compound, case, theory, intramolecular C–H bond length of the adsorbed species [Å], max. C-C bond length (adsorbate) [Å], length of the longest Al-O bond within the adsorbed species [Å], intramolecular C–O bond length of the adsorbed species [Å], intramolecular Al–Cl bond length of the adsorbed species [Å]
Al(acac)Cl adsorbed on Al/Ru-terminated RuAl(110), acac: acetylacetonate, rev-vdW-DF2, 1.21, 1.50, 1.88, 1.42, 2.13